Computed values

With binary-encounter-Bethe (BEB) theory on G0W0 levels//ωB97X-D3(BJ), we obtain for gaseous NbO(NH2)2 (name: diamidooxoniobium) (remark: not checked against measurements) a Maxwellian EII rate coefficient at kT_e = 2 eV of 6.1e-16 m³/s, a Maxwellian EII rate coefficient at kT_e = 3 eV of 3.8e-15 m³/s, a Maxwellian EII rate coefficient at kT_e = 5 eV of 2.1e-14 m³/s and a Maxwellian EII rate coefficient at kT_e = 10 eV of 9.5e-14 m³/s.
With binary-encounter-Bethe (BEB) theory on G0W0 levels//ωB97X-D3(BJ), we obtain for gaseous tfac (name: the neutral radical of the trifluoroacetylacetonato ligand) (remark: not checked against measurements) a Maxwellian EII rate coefficient at kT_e = 2 eV of 1.3e-16 m³/s, a Maxwellian EII rate coefficient at kT_e = 3 eV of 1.4e-15 m³/s, a Maxwellian EII rate coefficient at kT_e = 5 eV of 1.2e-14 m³/s and a Maxwellian EII rate coefficient at kT_e = 10 eV of 7.9e-14 m³/s.
Calculations on gaseous GeCl3(OCH2CF3) (name: trichloro(2,2,2-trifluoroethoxy)germane) with binary-encounter-Bethe (BEB) theory on G0W0 levels//ωB97X-D3(BJ) (remark: not checked against measurements) yield a Maxwellian EII rate coefficient at kT_e = 2 eV of 1.9e-16 m³/s, a Maxwellian EII rate coefficient at kT_e = 3 eV of 2.3e-15 m³/s, a Maxwellian EII rate coefficient at kT_e = 5 eV of 1.9e-14 m³/s and a Maxwellian EII rate coefficient at kT_e = 10 eV of 1.2e-13 m³/s.
With binary-encounter-Bethe (BEB) theory on G0W0 levels//ωB97X-D3(BJ), we obtain for gaseous TiH(iPr)3 (name: hydridotriisopropyltitanium) (remark: not checked against measurements) a Maxwellian EII rate coefficient at kT_e = 2 eV of 1.1e-15 m³/s, a Maxwellian EII rate coefficient at kT_e = 3 eV of 7.8e-15 m³/s, a Maxwellian EII rate coefficient at kT_e = 5 eV of 4.8e-14 m³/s and a Maxwellian EII rate coefficient at kT_e = 10 eV of 2.4e-13 m³/s.
Calculations on gaseous IrHF (name: fluorohydridoiridium) with binary-encounter-Bethe (BEB) theory on Hartree-Fock orbitals with an ωB97M-V threshold (remark: not checked against measurements; a ground state's spin is unsure) yield a Maxwellian EII rate coefficient at kT_e = 2 eV of 1.8e-16 m³/s, a Maxwellian EII rate coefficient at kT_e = 3 eV of 1.5e-15 m³/s and a Maxwellian EII rate coefficient at kT_e = 5 eV of 9.7e-15 m³/s.
With binary-encounter-Bethe (BEB) theory on G0W0 levels//ωB97X-D3(BJ), we obtain for gaseous AlH(OH) (name: hydrido(hydroxo)aluminium) (remark: not checked against measurements) a Maxwellian EII rate coefficient at kT_e = 2 eV of 3.5e-16 m³/s, a Maxwellian EII rate coefficient at kT_e = 3 eV of 2.1e-15 m³/s, a Maxwellian EII rate coefficient at kT_e = 5 eV of 1.1e-14 m³/s and a Maxwellian EII rate coefficient at kT_e = 10 eV of 4.7e-14 m³/s.
With binary-encounter-Bethe (BEB) theory on G0W0 levels//ωB97X-D3(BJ), we obtain for gaseous Ir(C5Me5)(CO)2 (name: dicarbonyl(pentamethylcyclopentadienyl)iridium) (remark: not checked against measurements) a Maxwellian EII rate coefficient at kT_e = 2 eV of 1.9e-15 m³/s, a Maxwellian EII rate coefficient at kT_e = 3 eV of 1.1e-14 m³/s, a Maxwellian EII rate coefficient at kT_e = 5 eV of 5.9e-14 m³/s and a Maxwellian EII rate coefficient at kT_e = 10 eV of 2.8e-13 m³/s.
Calculations on gaseous Zn(OEt) (name: ethoxozinc) with binary-encounter-Bethe (BEB) theory on G0W0 levels//ωB97X-D3(BJ) (remark: not checked against measurements) yield a Maxwellian EII rate coefficient at kT_e = 2 eV of 3.9e-16 m³/s, a Maxwellian EII rate coefficient at kT_e = 3 eV of 2.7e-15 m³/s, a Maxwellian EII rate coefficient at kT_e = 5 eV of 1.5e-14 m³/s and a Maxwellian EII rate coefficient at kT_e = 10 eV of 7.5e-14 m³/s.
Calculations on gaseous H3PO4 (name: phosphoric acid) with binary-encounter-Bethe (BEB) theory on G0W0 levels//ωB97X-D3(BJ) (remark: not checked against measurements) yield a Maxwellian EII rate coefficient at kT_e = 2 eV of 8.2e-17 m³/s, a Maxwellian EII rate coefficient at kT_e = 3 eV of 9.4e-16 m³/s, a Maxwellian EII rate coefficient at kT_e = 5 eV of 8e-15 m³/s and a Maxwellian EII rate coefficient at kT_e = 10 eV of 5.2e-14 m³/s.
Calculations on gaseous OsOF4 (name: tetrafluorooxoosmium) with binary-encounter-Bethe (BEB) theory on G0W0 levels//ωB97X-D3(BJ) (remark: not checked against measurements) yield a Maxwellian EII rate coefficient at kT_e = 2 eV of 4.8e-17 m³/s, a Maxwellian EII rate coefficient at kT_e = 3 eV of 6.2e-16 m³/s, a Maxwellian EII rate coefficient at kT_e = 5 eV of 6.2e-15 m³/s and a Maxwellian EII rate coefficient at kT_e = 10 eV of 4.6e-14 m³/s.
With binary-encounter-Bethe (BEB) theory on G0W0 levels//ωB97X-D3(BJ), we obtain for gaseous SnCl3(NCO) (name: trichloro(isocyanato)tin) (remark: not checked against measurements) a Maxwellian EII rate coefficient at kT_e = 2 eV of 2.1e-16 m³/s, a Maxwellian EII rate coefficient at kT_e = 3 eV of 2.3e-15 m³/s, a Maxwellian EII rate coefficient at kT_e = 5 eV of 1.9e-14 m³/s and a Maxwellian EII rate coefficient at kT_e = 10 eV of 1.1e-13 m³/s.
Calculations on gaseous SnMeBr (name: bromo(methyl)tin) with binary-encounter-Bethe (BEB) theory on G0W0 levels//ωB97X-D3(BJ) (remark: not checked against measurements) yield a Maxwellian EII rate coefficient at kT_e = 2 eV of 6.7e-16 m³/s, a Maxwellian EII rate coefficient at kT_e = 3 eV of 4.6e-15 m³/s, a Maxwellian EII rate coefficient at kT_e = 5 eV of 2.5e-14 m³/s and a Maxwellian EII rate coefficient at kT_e = 10 eV of 1.1e-13 m³/s.
Calculations on gaseous IrCl3Br (name: bromotrichloroiridium) with binary-encounter-Bethe (BEB) theory on G0W0 levels//ωB97X-D3(BJ) (remark: not checked against measurements; a ground state's spin is unsure) yield a Maxwellian EII rate coefficient at kT_e = 2 eV of 4.7e-16 m³/s, a Maxwellian EII rate coefficient at kT_e = 3 eV of 4.2e-15 m³/s, a Maxwellian EII rate coefficient at kT_e = 5 eV of 2.9e-14 m³/s and a Maxwellian EII rate coefficient at kT_e = 10 eV of 1.5e-13 m³/s.
With binary-encounter-Bethe (BEB) theory on G0W0 levels//ωB97X-D3(BJ), we obtain for gaseous Ti(C5Me5)H3 (name: trihydrido(pentamethylcyclopentadienyl)titanium) (remark: not checked against measurements) a Maxwellian EII rate coefficient at kT_e = 2 eV of 1.1e-15 m³/s, a Maxwellian EII rate coefficient at kT_e = 3 eV of 7.8e-15 m³/s, a Maxwellian EII rate coefficient at kT_e = 5 eV of 4.7e-14 m³/s and a Maxwellian EII rate coefficient at kT_e = 10 eV of 2.3e-13 m³/s.
With binary-encounter-Bethe (BEB) theory on G0W0 levels//ωB97X-D3(BJ), we obtain for gaseous SiI(OMe)2 (name: iododimethoxosilicon) (remark: not checked against measurements) a Maxwellian EII rate coefficient at kT_e = 2 eV of 7.1e-16 m³/s, a Maxwellian EII rate coefficient at kT_e = 3 eV of 5e-15 m³/s, a Maxwellian EII rate coefficient at kT_e = 5 eV of 2.9e-14 m³/s and a Maxwellian EII rate coefficient at kT_e = 10 eV of 1.3e-13 m³/s.
With binary-encounter-Bethe (BEB) theory on G0W0 levels//ωB97X-D3(BJ), we obtain for gaseous PtBr2 (name: platinum dibromide) (remark: not checked against measurements) a Maxwellian EII rate coefficient at kT_e = 2 eV of 4.6e-16 m³/s, a Maxwellian EII rate coefficient at kT_e = 3 eV of 3.8e-15 m³/s, a Maxwellian EII rate coefficient at kT_e = 5 eV of 2.4e-14 m³/s and a Maxwellian EII rate coefficient at kT_e = 10 eV of 1.2e-13 m³/s.